Simulation summary

- wurtzite AlN in P6₃mc, hexagonal, scandium–oxygen defect pair (Sc_Al–O_N), lowest-energy structure taken separately for each charge: DFT-HSE06 (remark: not checked against measurements) ΔE_form at ε_vol = -1.5% (hydrostatic), q = +1, EF at VBM 111 meV, ΔE_form at ε_vol = +1.5% (hydrostatic), q = +1, EF at VBM -108 meV, strain-induced shift in formation energy under -2% in-plane biaxial strain on (001), q = +1, EF = E_VBM 149 meV, strain-induced shift in formation energy under +2% in-plane biaxial strain on (001), q = +1, EF = E_VBM -166 meV, change in defect formation energy at -1% strain under uniaxial stress along [100] for charge state +1, most favorable orientation, Fermi level at the VBM 2 meV, change in defect formation energy at +1% strain under uniaxial stress along [100] for charge state +1, most favorable orientation, Fermi level at the VBM -37 meV
- Si-I, sulfur–gallium defect pair (S_Si–Ga_Si), lowest-energy structure taken separately for each charge: DFT-HSE06 ΔEf (q = 0) at a hydrostatic volume change ΔV/V0 = -1.5% 16 meV, ΔEf (q = 0) at a hydrostatic volume change ΔV/V0 = +1.5% -20 meV, E_f(ε) − E_f(0) for charge state q = 0, biaxial strain ε = -2% in the (001) plane, most favorable orientation -26 meV, E_f(ε) − E_f(0) for charge state q = 0, biaxial strain ε = +2% in the (001) plane, most favorable orientation -91 meV, strain-induced shift in formation energy for the lowest-energy defect orientation, uniaxial stress along [110], -1% strain, q = 0 -10 meV, strain-induced shift in formation energy for the lowest-energy defect orientation, uniaxial stress along [110], +1% strain, q = 0 -35 meV
- β-Si3N4 in P63/m, Al on Si's site next to Al on Si's site, in its lowest form at each charge: DFT-HSE06 (remark: the pair may not be bound; not checked against measurements) ΔE_form at ε_vol = -1.5% (hydrostatic), q = -2, EF at VBM 232 meV, ΔE_form at ε_vol = +1.5% (hydrostatic), q = -2, EF at VBM -233 meV, strain-induced shift in formation energy under -2% in-plane biaxial strain on (001), q = -2, EF = E_VBM 363 meV, strain-induced shift in formation energy under +2% in-plane biaxial strain on (001), q = -2, EF = E_VBM -410 meV, change in defect formation energy at -1% strain under uniaxial stress along [100] for charge state -2, most favorable orientation, Fermi level at the VBM 34 meV, change in defect formation energy at +1% strain under uniaxial stress along [100] for charge state -2, most favorable orientation, Fermi level at the VBM -77 meV
- zinc-blende GaSb in F-43m, Ga on Sb's site next to interstitial H, in its lowest form at each charge: DFT-HSE06 (remark: not checked against measurements) ΔE_form at ε_vol = -1.5% (hydrostatic), q = -1, EF at VBM 14 meV, ΔE_form at ε_vol = +1.5% (hydrostatic), q = -1, EF at VBM -16 meV, strain-induced change in formation energy of the defect in charge state -1 with the Fermi level at the valence band maximum, most favourable orientation, (001) biaxial strain of -2% -65 meV, strain-induced change in formation energy of the defect in charge state -1 with the Fermi level at the valence band maximum, most favourable orientation, (001) biaxial strain of +2% -170 meV, change in defect formation energy at -1% strain under uniaxial stress along [110] for charge state -1, most favorable orientation, Fermi level at the VBM -62 meV, change in defect formation energy at +1% strain under uniaxial stress along [110] for charge state -1, most favorable orientation, Fermi level at the VBM -47 meV
- HfZrO4 in Pc, Al on Hf's site next to W on Hf's site, an ordered alloy, in its lowest form at each charge: DFT-HSE06 (remark: not checked against measurements) ΔE_form at ε_vol = -1.5% (hydrostatic), q = +1, EF at VBM -165 meV, ΔE_form at ε_vol = +1.5% (hydrostatic), q = +1, EF at VBM 122 meV, strain-induced shift in formation energy under -2% in-plane biaxial strain on (001), q = +1, EF = E_VBM -300 meV, change in defect formation energy at -1% strain under uniaxial stress along [100], charge state +1, Fermi level at the VBM 37 meV, change in defect formation energy at +1% strain under uniaxial stress along [100], charge state +1, Fermi level at the VBM -68 meV
- 4H-SiC, vacancy–phosphorus defect pair (Va_Si–P_Si), lowest-energy structure taken separately for each charge: DFT-HSE06 (remark: not checked against measurements) ΔE_form at ε_vol = -1.5% (hydrostatic), q = -1, EF at VBM 3 meV, ΔE_form at ε_vol = +1.5% (hydrostatic), q = -1, EF at VBM -18 meV, strain-induced shift in formation energy under -2% in-plane biaxial strain on (001), q = -1, EF = E_VBM -155 meV, strain-induced shift in formation energy under +2% in-plane biaxial strain on (001), q = -1, EF = E_VBM -201 meV, change in defect formation energy at -1% strain under uniaxial stress along [100] for charge state -1, most favorable orientation, Fermi level at the VBM -85 meV, change in defect formation energy at +1% strain under uniaxial stress along [100] for charge state -1, most favorable orientation, Fermi level at the VBM -57 meV
- monoclinic HfO2 in P21/c, Ba on Hf's site next to interstitial F, in its lowest form at each charge: DFT-HSE06 (remark: not checked against measurements) ΔE_form at ε_vol = -1.5% (hydrostatic), q = -1, EF at VBM 363 meV, ΔE_form at ε_vol = +1.5% (hydrostatic), q = -1, EF at VBM -361 meV, strain-induced shift in formation energy under -2% in-plane biaxial strain on (001), q = -1, EF = E_VBM 930 meV, strain-induced shift in formation energy under +2% in-plane biaxial strain on (001), q = -1, EF = E_VBM -917 meV, change in defect formation energy at -1% strain under uniaxial stress along [100], charge state -1, Fermi level at the VBM 118 meV, change in defect formation energy at +1% strain under uniaxial stress along [100], charge state -1, Fermi level at the VBM -134 meV
- monoclinic Ga₂O₃, gallium–carbon defect pair (Gaᵢ–C_O), lowest-energy structure taken separately for each charge: DFT-HSE06 (remark: not checked against measurements) ΔE_form at ε_vol = -1.5% (hydrostatic), q = +1, EF at VBM 368 meV, ΔE_form at ε_vol = +1.5% (hydrostatic), q = +1, EF at VBM -356 meV, strain-induced shift in formation energy under -2% in-plane biaxial strain on (001), q = +1, EF = E_VBM 601 meV, strain-induced shift in formation energy under +2% in-plane biaxial strain on (001), q = +1, EF = E_VBM -508 meV, change in defect formation energy at -1% strain under uniaxial stress along [100], charge state +1, Fermi level at the VBM 134 meV, change in defect formation energy at +1% strain under uniaxial stress along [100], charge state +1, Fermi level at the VBM -138 meV
- zinc-blende ZnS in F-43m, Ag on Zn's site next to Na on Zn's site, in its lowest form at each charge: DFT-HSE06 (remark: the pair may not be bound; not checked against measurements) ΔE_form at ε_vol = -1.5% (hydrostatic), q = -2, EF at VBM 141 meV, ΔE_form at ε_vol = +1.5% (hydrostatic), q = -2, EF at VBM -143 meV, strain-induced change in formation energy of the defect in charge state -2 with the Fermi level at the valence band maximum, most favourable orientation, (001) biaxial strain of -2% -10 meV, strain-induced change in formation energy of the defect in charge state -2 with the Fermi level at the valence band maximum, most favourable orientation, (001) biaxial strain of +2% -377 meV, change in defect formation energy at -1% strain under uniaxial stress along [110] for charge state -2, most favorable orientation, Fermi level at the VBM -64 meV, change in defect formation energy at +1% strain under uniaxial stress along [110] for charge state -2, most favorable orientation, Fermi level at the VBM -98 meV
- alpha-BeO, vacancy–fluorine defect pair (Va_O–F_O), lowest-energy structure taken separately for each charge: DFT-HSE06 (remark: not checked against measurements) ΔE_form at ε_vol = -1.5% (hydrostatic), q = -1, EF at VBM 90 meV, ΔE_form at ε_vol = +1.5% (hydrostatic), q = -1, EF at VBM -98 meV, strain-induced shift in formation energy under -2% in-plane biaxial strain on (001), q = -1, EF = E_VBM -278 meV, strain-induced shift in formation energy under +2% in-plane biaxial strain on (001), q = -1, EF = E_VBM 26 meV, change in defect formation energy at -1% strain under uniaxial stress along [100] for charge state -1, most favorable orientation, Fermi level at the VBM -41 meV, change in defect formation energy at +1% strain under uniaxial stress along [100] for charge state -1, most favorable orientation, Fermi level at the VBM 11 meV
- sapphire (Al₂O₃), magnesium–carbon defect pair (Mg_Al–C_O), lowest-energy structure taken separately for each charge: DFT-HSE06 (remark: the supercell may bias an open shell's anisotropy; not checked against measurements) ΔE_form at ε_vol = -1.5% (hydrostatic), q = -1, EF at VBM 244 meV, ΔE_form at ε_vol = +1.5% (hydrostatic), q = -1, EF at VBM -242 meV, strain-induced shift in formation energy under -2% in-plane biaxial strain on (001), q = -1, EF = E_VBM 390 meV, strain-induced shift in formation energy under +2% in-plane biaxial strain on (001), q = -1, EF = E_VBM -638 meV, change in defect formation energy at -1% strain under uniaxial stress along [100] for charge state -1, most favorable orientation, Fermi level at the VBM 41 meV, change in defect formation energy at +1% strain under uniaxial stress along [100] for charge state -1, most favorable orientation, Fermi level at the VBM -141 meV
- MgO in Fm-3m, cubic, rhodium incorporated on the magnesium sublattice, lowest-energy structure taken separately for each charge: DFT-HSE06 (remark: not checked against measurements) ΔE_form at ε_vol = -1.5% (hydrostatic), q = +1, EF at VBM 12 meV, ΔE_form at ε_vol = +1.5% (hydrostatic), q = +1, EF at VBM -9 meV, strain-induced change in formation energy of the defect in charge state +1 with the Fermi level at the valence band maximum, most favourable orientation, (001) biaxial strain of -2% 86 meV, strain-induced change in formation energy of the defect in charge state +1 with the Fermi level at the valence band maximum, most favourable orientation, (001) biaxial strain of +2% 21 meV, change in defect formation energy at -1% strain under uniaxial stress along [110] for charge state +1, most favorable orientation, Fermi level at the VBM 37 meV, change in defect formation energy at +1% strain under uniaxial stress along [110] for charge state +1, most favorable orientation, Fermi level at the VBM 41 meV
- wurtzite ZnO in P6₃mc, hexagonal, copper–aluminum defect pair (Cu_Zn–Al_Zn), lowest-energy structure taken separately for each charge: DFT-HSE06 (remark: not checked against measurements) ΔE_form at ε_vol = -1.5% (hydrostatic), q = +1, EF at VBM -35 meV, ΔE_form at ε_vol = +1.5% (hydrostatic), q = +1, EF at VBM 32 meV, strain-induced shift in formation energy under -2% in-plane biaxial strain on (001), q = +1, EF = E_VBM 9 meV, strain-induced shift in formation energy under +2% in-plane biaxial strain on (001), q = +1, EF = E_VBM -18 meV, change in defect formation energy at -1% strain under uniaxial stress along [100] for charge state +1, most favorable orientation, Fermi level at the VBM 12 meV, change in defect formation energy at +1% strain under uniaxial stress along [100] for charge state +1, most favorable orientation, Fermi level at the VBM 0 meV
- cubic ZnSe, phosphorus incorporated on the selenium sublattice, lowest-energy structure taken separately for each charge: DFT-HSE06 (remark: not checked against measurements) ΔE_form at ε_vol = -1.5% (hydrostatic), q = +1, EF at VBM 96 meV, ΔE_form at ε_vol = +1.5% (hydrostatic), q = +1, EF at VBM -100 meV, strain-induced change in formation energy of the defect in charge state +1 with the Fermi level at the valence band maximum, most favourable orientation, (001) biaxial strain of -2% -8 meV, strain-induced change in formation energy of the defect in charge state +1 with the Fermi level at the valence band maximum, most favourable orientation, (001) biaxial strain of +2% -99 meV, change in defect formation energy at -1% strain under uniaxial stress along [110] for charge state +1, most favorable orientation, Fermi level at the VBM 5 meV, change in defect formation energy at +1% strain under uniaxial stress along [110] for charge state +1, most favorable orientation, Fermi level at the VBM -31 meV
- sinoite (Si₂N₂O), nitrogen–carbon defect pair (N_O–C_N), lowest-energy structure taken separately for each charge: DFT-HSE06 (remark: not checked against measurements) ΔEf (q = 0) at a hydrostatic volume change ΔV/V0 = -1.5% -3 meV, ΔEf (q = 0) at a hydrostatic volume change ΔV/V0 = +1.5% 1 meV, strain-induced shift in formation energy under -2% in-plane biaxial strain on (001), charge state q = 0 -193 meV, strain-induced shift in formation energy under +2% in-plane biaxial strain on (001), charge state q = 0 143 meV, ΔEf (q = 0) at -1% strain under uniaxial stress along [100] -114 meV, ΔEf (q = 0) at +1% strain under uniaxial stress along [100] 107 meV
- alpha-quartz SiO₂, sodium–hafnium defect pair (Naᵢ–Hf_Si), lowest-energy structure taken separately for each charge: DFT-HSE06 (remark: not checked against measurements) ΔE_form at ε_vol = -1.5% (hydrostatic), q = +1, EF at VBM 117 meV, ΔE_form at ε_vol = +1.5% (hydrostatic), q = +1, EF at VBM -107 meV, strain-induced shift in formation energy under -2% in-plane biaxial strain on (001), q = +1, EF = E_VBM 317 meV, strain-induced shift in formation energy under +2% in-plane biaxial strain on (001), q = +1, EF = E_VBM -262 meV, change in defect formation energy at -1% strain under uniaxial stress along [100] for charge state +1, most favorable orientation, Fermi level at the VBM 3 meV, change in defect formation energy at +1% strain under uniaxial stress along [100] for charge state +1, most favorable orientation, Fermi level at the VBM -94 meV
- wurtzite GaN, vacancy–sulfur defect pair (Va_Ga–S_N), lowest-energy structure taken separately for each charge: DFT-HSE06 (remark: not checked against measurements) ΔE_form at ε_vol = -1.5% (hydrostatic), q = -1, EF at VBM 166 meV, ΔE_form at ε_vol = +1.5% (hydrostatic), q = -1, EF at VBM -179 meV, strain-induced shift in formation energy under -2% in-plane biaxial strain on (001), q = -1, EF = E_VBM 147 meV, strain-induced shift in formation energy under +2% in-plane biaxial strain on (001), q = -1, EF = E_VBM -417 meV, change in defect formation energy at -1% strain under uniaxial stress along [100] for charge state -1, most favorable orientation, Fermi level at the VBM -34 meV, change in defect formation energy at +1% strain under uniaxial stress along [100] for charge state -1, most favorable orientation, Fermi level at the VBM -96 meV
- rhombohedral perovskite AlLaO₃, nickel incorporated on the aluminum sublattice, lowest-energy structure taken separately for each charge: DFT-HSE06 (remark: rough, as the host's stress is far from linear; the supercell may bias an open shell's anisotropy; not checked against measurements) ΔE_form at ε_vol = -1.5% (hydrostatic), q = -1, EF at VBM 141 meV, ΔE_form at ε_vol = +1.5% (hydrostatic), q = -1, EF at VBM -138 meV, strain-induced shift in formation energy under +2% in-plane biaxial strain on (001), q = -1, EF = E_VBM -422 meV, change in defect formation energy at -1% strain under uniaxial stress along [100] for charge state -1, most favorable orientation, Fermi level at the VBM -53 meV, change in defect formation energy at +1% strain under uniaxial stress along [100] for charge state -1, most favorable orientation, Fermi level at the VBM -75 meV
- zincblende InP, magnesium incorporated on the indium sublattice, lowest-energy structure taken separately for each charge: DFT-HSE06 ΔE_form at ε_vol = -1.5% (hydrostatic), q = -1, EF at VBM -20 meV, ΔE_form at ε_vol = +1.5% (hydrostatic), q = -1, EF at VBM 17 meV, strain-induced shift in formation energy under -2% in-plane biaxial strain on (001), q = -1, EF = E_VBM -106 meV, strain-induced shift in formation energy under +2% in-plane biaxial strain on (001), q = -1, EF = E_VBM -111 meV, change in defect formation energy at -1% strain under uniaxial stress along [110], charge state -1, Fermi level at the VBM -58 meV, change in defect formation energy at +1% strain under uniaxial stress along [110], charge state -1, Fermi level at the VBM -27 meV
- HfSiO₄ in I4₁/amd, tetragonal, aluminum–aluminum defect pair (Al_Si–Al_Si), lowest-energy structure taken separately for each charge: DFT-HSE06 (remark: the pair may not be bound; not checked against measurements) ΔE_form at ε_vol = -1.5% (hydrostatic), q = -2, EF at VBM 237 meV, ΔE_form at ε_vol = +1.5% (hydrostatic), q = -2, EF at VBM -239 meV, strain-induced shift in formation energy under -2% in-plane biaxial strain on (001), q = -2, EF = E_VBM 188 meV, strain-induced shift in formation energy under +2% in-plane biaxial strain on (001), q = -2, EF = E_VBM -175 meV, change in defect formation energy at -1% strain under uniaxial stress along [100] for charge state -2, most favorable orientation, Fermi level at the VBM 39 meV, change in defect formation energy at +1% strain under uniaxial stress along [100] for charge state -2, most favorable orientation, Fermi level at the VBM -43 meV
- bixbyite In₂O₃ in Ia-3, cubic, zinc–zinc defect pair (Zn_In–Zn_In), lowest-energy structure taken separately for each charge: DFT-HSE06 (remark: the pair may not be bound; not checked against measurements) ΔE_form at ε_vol = -1.5% (hydrostatic), q = -2, EF at VBM -87 meV, ΔE_form at ε_vol = +1.5% (hydrostatic), q = -2, EF at VBM 72 meV, strain-induced change in formation energy of the defect in charge state -2 with the Fermi level at the valence band maximum, most favourable orientation, (001) biaxial strain of -2% -211 meV, strain-induced change in formation energy of the defect in charge state -2 with the Fermi level at the valence band maximum, most favourable orientation, (001) biaxial strain of +2% 15 meV, change in defect formation energy at -1% strain under uniaxial stress along [110] for charge state -2, most favorable orientation, Fermi level at the VBM -41 meV, change in defect formation energy at +1% strain under uniaxial stress along [110] for charge state -2, most favorable orientation, Fermi level at the VBM -1 meV
- BN in F-43m, Si on B's site next to a vacancy of B, in its lowest form at each charge: DFT-HSE06 (remark: not checked against measurements) ΔEf (q = 0) at a hydrostatic volume change ΔV/V0 = -1.5% 288 meV, ΔEf (q = 0) at a hydrostatic volume change ΔV/V0 = +1.5% -291 meV, E_f(ε) − E_f(0) for charge state q = 0, biaxial strain ε = -2% in the (001) plane, most favorable orientation 374 meV, E_f(ε) − E_f(0) for charge state q = 0, biaxial strain ε = +2% in the (001) plane, most favorable orientation -722 meV, strain-induced shift in formation energy for the lowest-energy defect orientation, uniaxial stress along [110], -1% strain, q = 0 101 meV, strain-induced shift in formation energy for the lowest-energy defect orientation, uniaxial stress along [110], +1% strain, q = 0 -190 meV
- cubic diamond (C), carbon–germanium defect pair (Cᵢ–Ge_C), lowest-energy structure taken separately for each charge: DFT-HSE06 (remark: the spin is unsure) ΔEf (q = 0) at a hydrostatic volume change ΔV/V0 = -1.5% 941 meV, ΔEf (q = 0) at a hydrostatic volume change ΔV/V0 = +1.5% -918 meV, E_f(ε) − E_f(0) for charge state q = 0, biaxial strain ε = -2% in the (001) plane, most favorable orientation 1449 meV, E_f(ε) − E_f(0) for charge state q = 0, biaxial strain ε = +2% in the (001) plane, most favorable orientation -2548 meV, strain-induced shift in formation energy for the lowest-energy defect orientation, uniaxial stress along [110], -1% strain, q = 0 331 meV, strain-induced shift in formation energy for the lowest-energy defect orientation, uniaxial stress along [110], +1% strain, q = 0 -680 meV
- zinc-blende GaAs in F-43m, N on As's site next to a vacancy of Ga, in its lowest form at each charge: DFT-HSE06 ΔE_form at ε_vol = -1.5% (hydrostatic), q = -3, EF at VBM -229 meV, ΔE_form at ε_vol = +1.5% (hydrostatic), q = -3, EF at VBM 202 meV, strain-induced change in formation energy of the defect in charge state -3 with the Fermi level at the valence band maximum, most favourable orientation, (001) biaxial strain of -2% -632 meV, strain-induced change in formation energy of the defect in charge state -3 with the Fermi level at the valence band maximum, most favourable orientation, (001) biaxial strain of +2% -140 meV, change in defect formation energy at -1% strain under uniaxial stress along [110] for charge state -3, most favorable orientation, Fermi level at the VBM -293 meV, change in defect formation energy at +1% strain under uniaxial stress along [110] for charge state -3, most favorable orientation, Fermi level at the VBM -56 meV